First-principles data

formula; system; functional; remark; ¹⁷O quadrupole coupling constant (C_Q) [MHz]
a-InGaZnO4; "O atom (bonded to 3 In; 3.29 Å from the defect) at an O vacancy (charge 0; the missing O was bonded to 1 In and 3 Ga; nearest metals Ga at 1.8 Å, Ga at 2.3 Å, Ga at 2.3 Å, In at 2.4 Å and Ga at 3.6 Å)"; LAK on r2SCAN geometries; "such values missed their lab check; a learned potential made the glass; it may ionize in a larger cell"; 3.85